Computed values

| compound | space group | system | functional | remark | result |
|---|---|---|---|---|---|
| amorphous In-Ga-Zn-O (In:Ga:Zn = 4:1:1) | - | H atom (neighbours In at 1.85 Å (which has 5 O), In at 2.19 Å (5 O); nearest O at 2.61 and 2.73 Å) at an O vacancy holding one H (charge +1; as H on metal; the missing O was bonded to 3 In; nearest metals In at 2.1 Å, In at 2.3 Å, In at 2.5 Å, In at 3.1 Å and In at 3.2 Å) | HSE06 on r2SCAN geometries | such values missed their lab check, which had only other elements; a learned potential made the glass | quadrupole coupling C_Q of ²H 0.039 MHz; field-gradient asymmetry η 0.46 |
| GaP | #216 | primary P recoil, PKA coordinated by 4 Ga, 144-atom supercell, 0 K, recoil direction [-0.2 -1 -0.57], 29° from the direction to a bonded neighbor, impact parameter 1.1 Å with the Ga atom 2.1 Å ahead | r2SCAN molecular dynamics | - | farthest excursion of the struck atom (after a recoil of 6.91 eV) 1.09 Å; farthest excursion of the struck atom (after a recoil of 9.95 eV) 1.69 Å; farthest excursion of the struck atom (after a recoil of 11.9 eV) 2.15 Å; farthest excursion of the struck atom (after a recoil of 14.3 eV) 2.54 Å; farthest excursion of the struck atom (after a recoil of 17.2 eV) 3.38 Å; farthest excursion of the struck atom (after a recoil of 24.8 eV) 4.05 Å |
| amorphous Al2O3 on monolayer MoS2 | - | Al atom (bonded to 4 O at 1.71 to 1.86 Å; 1.7 Å from the defect's centre; 1.9 Å into the amorphous Al2O3 from the interface) at an O dangling bond (backed by two Al) (charge -1; 1.6 Å into the amorphous Al2O3 from the interface) in a stack | HSE06 ΔSCF on HSE06+D3(BJ) geometries | atoms' shifts narrowly missed their lab check; one small model of the interface; the frozen core made Al's shifts 12% off in test molecules | core-level Al 2p binding-energy shift (relative to the mean line inside the amorphous Al2O3 without the defect) -1.66 eV |
| CdS | #216 | under (111)[1-10] shear, all other stress components relaxed | r2SCAN | - | distance between the Cd-S neighbours that the load stretches most (at 36.8% shear strain) 2.591 Å; distance between the Cd-S neighbours that the load stretches most (at 38.5% shear strain) 2.595 Å |
| reactant complex of the gas-phase abstraction Co(tmeda)Cl2 + O → Co(CH3N(CH2)CH2CH2N(CH3)CH3)Cl2 + OH | - | quartet; tmeda: tetramethylethylenediamine | PW6B95-D3(BJ)//ωB97X-D3(BJ) | not checked against measurements | enthalpy at 298 K relative to the separated reactants -127.7 kJ/mol |
| single In adatom on free-standing pristine monolayer h-BN under 6% biaxial tensile strain | - | - | rev-vdW-DF2 on r2SCAN+rVV10 geometries | the same calculation in r2SCAN+rVV10 missed its lab check | binding energy (at its deepest site, against the free atom, positive if bound) 0.36 eV; energy relative to the free atom (at the transition state for passing through) 6.40 eV |
| amorphous Ga-Zn oxide (Ga:Zn = 1:2) | - | Ga atom (bonded to 4 O at 1.79 to 1.89 Å), defect-free, quenched sample 5 | r2SCAN with semicore states | such values missed their lab check; a learned potential made the glass; the sign means little, as η is near 1 | quadrupole coupling C_Q of ⁷¹Ga -20.4 MHz |
| hydroxylated monoclinic HfO2(-111), with 2.3 terminal OH and 2.3 bridging OH per nm² | - | O atom (in C4H11O3Si; bonded to H and Si) of the adsorbed product of the step O-Si(OEt)3* + H2O → O-Si(OH)(OEt)2* + EtOH (earlier: Si(OEt)4 binds at O-H and loses OEt as EtOH), coverage 0.76 per nm² | r2SCAN ΔSCF on r2SCAN+rVV10 geometries | not checked against measurements; the product may have lower forms | core-level O 1s binding-energy shift (relative to O bonded to 2 H in gaseous H2O) -2.96 eV; initial-state part of the O 1s shift (relative to O bonded to 2 H in gaseous H2O) -0.62 eV; final-state (screening) part of the O 1s shift (relative to O bonded to 2 H in gaseous H2O) -2.34 eV |
| gaseous BH(NH2) | - | name: amidohydridoboron | binary-encounter-Bethe (BEB) theory on G0W0 levels//ωB97X-D3(BJ) | not checked against measurements | electron-impact ionization rate coefficient (Maxwellian electrons, kT = 2 eV) 2.8e-16 m³/s; electron-impact ionization rate coefficient (Maxwellian electrons, kT = 3 eV) 1.7e-15 m³/s; electron-impact ionization rate coefficient (Maxwellian electrons, kT = 5 eV) 8.8e-15 m³/s; electron-impact ionization rate coefficient (Maxwellian electrons, kT = 10 eV) 4e-14 m³/s |
| gas-phase ion-pair formation e⁻ + SiF3(iPr-amd) → SiF3⁻ + iPr-amd⁺ (rearranged) + e⁻ | - | iPr-amd: N,N'-diisopropylacetamidinato | B2GP-PLYP-D3(BJ)//ωB97X-D3(BJ) | not checked against measurements | thermochemical threshold energy at 0 K 7.91 eV |
| Ru (ruthenium) | #194 | Si-F complex (substitutional Si and off-center substitutional F on two Ru sites), supercell, N_sites = 96 | PBEsol on rescaled r2SCAN geometries | not checked against measurements; may include binding to the vacancy beside F; the interaction reaches far, so further shells and periodic images may matter; only an order of magnitude, with no vibrational entropy | log10 of the equilibrium pairing constant (the pairs' concentration over the product of the lone atoms', all per host atom, in dilute solution at 100 °C) 6.6; log10 of the equilibrium pairing constant (the pairs' concentration over the product of the lone atoms', all per host atom, in dilute solution at 400 °C) 4.0 |
| zinc-blende GaAs | #216 | O_As-V_As pair, total magnetic moment 1 μB for q = -1 and 0 μB for q = -2, metastable configuration at q = -1 | r2SCAN | one charge is never the lowest (negative U); the same atoms are lower as another defect; this method missed its lab check | transition level above valence band (-1/-2) 0.83 eV; transition level below conduction band (-1/-2) 0.13 eV |
| H3O⁺-assisted aqueous hydrolysis of the Ti-O bond in the Ti silicate cluster Ti(OSiH3)2(OH)-OSiH3 | - | hydrolysis in 1 M etchant with 3 extra explicit solvent waters | r2SCAN-D4/SMD//B3LYP-D4 | this method missed its lab check; includes the metal's uptake of water; the metal may hold too few waters; forms with a further bridge, which can be much lower, were left out | Gibbs energy of the reactant complex relative to the separated reactants (25 °C) -1.8 kJ/mol; Gibbs energy of the transition state relative to the separated reactants (Ti-O breaks, 25 °C) 53.1 kJ/mol; Gibbs energy of the product complex relative to the separated reactants (25 °C) 30.3 kJ/mol |
| a-Ga2O3 | - | O atom (bonded to 3 Ga; 2.54 Å from the defect) at an O vacancy holding one H (charge -1; as H on metal; the missing O was bonded to 3 Ga; nearest metals Ga at 1.5 Å, Ga at 1.8 Å, Ga at 2.2 Å, Ga at 3.3 Å and Ga at 3.4 Å) | HSE06 on r2SCAN geometries | such values missed their lab check; a learned potential made the glass; metals trap two of the electrons | quadrupole coupling C_Q of ¹⁷O 6.54 MHz |
| rutile (TiO2) | - | Al_Ti-Mg_Ti pair, charge 0, spin 1/2, about C1 symmetry, nucleus: Mg with 6 O at 1.99 to 2.29 Å, part of the defect, 2.98 Å from the atom with the most spin | DD-PBE0 on HSE06 geometries | a lower, rearranged state exists; the isotropic part lacks core polarization | isotropic ²⁵Mg hyperfine coupling a 0.10 MHz; axial ²⁵Mg hyperfine coupling b (A∥ = a + 2b) -0.43 MHz |
| clean β-Si3N4(10-10) surface | - | surface N atom (bonded to 4 Si; 1.9 Å below the adsorbate-free surface's top heavy atom; one of 3 alike) beside intact adsorbed EtOH, θ = 0.76 nm⁻² | r2SCAN+rVV10 | a bond of the surface opens | shortest bond length N-Si 1.84 Å; longest bond length N-Si 2.09 Å |